Simulation summary

Crystal	System	Theory	Remark	O 1s BE shift (initial state only) vs. mean O BE of the defect-free film [eV]	ΔEB(O 1s, initial state) with respect to the same site in the defect-free cell [eV]
InGaZnO4 in the amorphous state	O atom (bonded to 2 In, 1 Ga and 1 Zn; 2.50 Å from the defect) at an O vacancy holding two H (charge +2; as one H on metal and a hydroxyl; the missing O was bonded to 2 In, 1 Ga and 1 Zn; nearest metals Ga at 2.0 Å, In at 2.2 Å, Zn at 2.5 Å, In at 2.5 Å and Zn at 3.2 Å)	r2SCAN	not checked against measurements; a learned potential made the glass; without the cell's charged background, about 0.2 eV higher per unit of positive charge; with the core hole its sign may differ	-0.17	0.12